Computed values

With r2SCAN+rVV10 shifted to the HSE06 gap, we obtain for PuSrCsBr6 in P-31c, trigonal a real part of the refractive index at 589 nm with the electric field perpendicular to c of 1.65 and a refractive index n in the crystallographic c direction at λ = 589 nm of 1.64. With r2SCAN+rVV10 shifted to the HSE06 gap, we obtain for CdMgBaCl6 in P-31c, trigonal a real part of the refractive index at 589 nm with the electric field perpendicular to c of 1.74 and a refractive index n in the crystallographic c direction at λ = 589 nm of 1.73. Calculations on Tb(HCO2)3 in R3m with r2SCAN shifted to the HSE06 gap yield a real part of the refractive index at 589 nm with the electric field perpendicular to c of 1.74 and a refractive index n in the crystallographic c direction at λ = 589 nm of 1.71. Calculations on NpCa2KBr8 in P2/m, monoclinic with r2SCAN+rVV10 shifted to the HSE06 gap yield a refractive index at 589 nm at 19° to the c axis of 1.73, an index of refraction along b at a wavelength of 589 nm of 1.75 and an index of refraction at 19° to the a-axis for a wavelength of 589 nm of 1.77.